Calculated properties

formula	symmetry	theory	∂E_g/∂p [meV/GPa]	calculated dE_g/d ln V [eV]	calculated derivative of the smallest direct gap with respect to ln V [eV]	K [GPa]
C₁₆H₂₆B₂N₂O₈	P1	r²SCAN+rVV10	-31.7	0.45	0.45	14.1